Calculated properties

- copper silver sulfide [Cmcm], 10 GPa: PBEsol mass density 7.970 g/cm3, mean nearest-neighbour distance 2.411 Å, shortest Cu–neighbor distance in the first coordination shell 2.243 Å, maximum first-shell Cu–neighbour separation r_max 2.247 Å, relative volume change -19.55 % [measured: AgCuS (stromeyerite, Cmcm) at ambient pressure: density = 6.26 g/cm³ (calculated from X-ray cell)]
- SnGa2BaO6 [R32]: PBEsol mass density 6.909 g/cm3, mean nearest-neighbour distance 2.022 Å, lattice parameter a 5.474 Å, unit-cell edge length c 13.65 Å, average distance from the Ga site to its 6 nearest neighbors 2.015 Å
- GeHf5N8 [Pm]: PBE mass density 8.190 g/cm3, mean nearest-neighbour distance 2.009 Å, lattice parameter a 8.108 Å, unit-cell edge length b 3.504 Å, unit-cell edge length c 8.596 Å, conventional unit cell angle β 116.6 deg
- divanadium nitride [P-3m1]: PBE mass density 6.038 g/cm3, mean nearest-neighbour distance 1.999 Å, lattice parameter a 2.883 Å, unit-cell edge length c 4.427 Å, average distance from the V site to its 3 nearest neighbors 1.999 Å [measured: V2N (P-31m): density = 5.99 g/cm³]
- hcp Li [P63/mmc]: PBEsol mass density 0.574 g/cm3, average distance from the Li site to its 12 nearest neighbors 3.052 Å [measured: density = 0.544 g/cm³ (hcp, 78 K, X-ray diffraction)]
- GaAlSe3 [R-3]: PBEsol mass density 5.316 g/cm3, mean nearest-neighbour distance 2.515 Å, lattice parameter a 6.440 Å, unit-cell edge length c 17.41 Å, average distance from the Se site to its 4 nearest neighbors 2.579 Å
- IrCu [P4/mmm]: PBEsol mass density 16.45 g/cm3, mean nearest-neighbour distance 2.623 Å, lattice parameter a 2.654 Å, unit-cell edge length c 3.665 Å, average distance from the Cu site to its 12 nearest neighbors 2.633 Å
- MoTiC2 [R-3m]: PBEsol mass density 6.988 g/cm3, mean nearest-neighbour distance 2.148 Å, lattice parameter a 3.033 Å, unit-cell edge length c 15.02 Å, average distance from the Mo site to its 6 nearest neighbors 2.162 Å